Formula & Space group & Case & Method & Remark & Highest Γ-point phonon frequency [1/cm] & measured \\
\hline
trigonal Ge$_{11}$C & P3m1, trigonal & - & SevenNet-0 (machine-learned potential) & without LO-TO splitting & 537 & - \\
Fe3Co10Pt & P3m1 & - & SevenNet-l3i5 (machine-learned potential) & without LO-TO splitting & 382 & - \\
orthorhombic CeNi$_4$Ge & Cmmm, orthorhombic & - & MACE-MPA-0 (machine-learned potential) & without LO-TO splitting & 298 & - \\
Sr2ZrRuO6 & I4/m & - & MACE-MPA-0 (machine-learned potential) & without LO-TO splitting & 720 & - \\
orthorhombic CaMg$_5$SnGeO$_2$ & Amm2, orthorhombic & - & MACE-MPA-0 (machine-learned potential) & without LO-TO splitting & 351 & - \\
trigonal AlVC$_2$ & P3m1, trigonal & - & PET-OMAD-S (machine-learned potential) & without LO-TO splitting & 729 & - \\
hexagonal KZnP & P6$_3$/mmc, hexagonal & +2% biaxial (0001) strain at constant perpendicular cell length & r2SCAN & without LO-TO splitting & 296 & - \\
graphite (C) & P6$_3$/mmc, hexagonal & - & r2SCAN+rVV10 & without LO-TO splitting & 1604 & highest zone-centre phonon = 1588 cm⁻¹ (graphite, E1u infrared-active mode, infrared spectroscopy) \\
tetragonal MgZnSe$_2$ & P-4m2, tetragonal & +1% biaxial (100) strain at constant perpendicular cell length & PET-MAD-S 1.6 (machine-learned potential) & without LO-TO splitting & 301 & - \\
hexagonal Sc2AlBi3 & P-6m2, no. 187 & - & SevenNet-l3i5 (machine-learned potential) & without LO-TO splitting & 183 & - \\
cubic Mg$_3$CdS$_4$ & P-43m, cubic & -4.5% biaxial (111) strain at constant perpendicular cell length & PBEsol & without LO-TO splitting & 405 & - \\
trigonal Cd$_2$PCl & P3m1, trigonal & - & PET-OMat-S (machine-learned potential) & without LO-TO splitting & 291 & - \\